Computed values

When Ag4CdSi2S7 (space group Cc) is calculated with r²SCAN, the ΔE(VB1–VB2) is 0.19 eV.
We ran r²SCAN on CaH2P4O12 (space group P21/c) and found that its ΔE(VB1–VB2) is 0.00 eV.
When C12H18ClIrO (space group P-1) is calculated with r2SCAN+rVV10, the ΔE(VB1–VB2) is 0.02 eV.
When Y2MgPtO6 (space group P21/c) is calculated with r²SCAN, the ΔE(VB1–VB2) is 0.00 eV.
When C6H12Li2O12S2 (space group P-1) is calculated with r2SCAN+rVV10, the ΔE(VB1–VB2) is 1.02 eV.
We ran r2SCAN+rVV10 on Ca3BiP (space group Pmmn) and found that its ΔE(VB1–VB2) is 0.00 eV.
We ran r²SCAN on monoclinic RbH2PO4 (space group P21/m) and found that its ΔE(VB1–VB2) is 0.19 eV.
When Na2PdF6 (space group P321) is calculated with r²SCAN, the ΔE(VB1–VB2) is 0.00 eV.